First-principles data

1. diffusion of C along the (11-22)[1-100] symmetric tilt GB in hcp Ru: GGA-PBEsol (remark: the same calculation in r2SCAN missed its lab check) ΔE_seg (reference: most stable solute site in bulk Ru, negative = segregation favored) -0.98 eV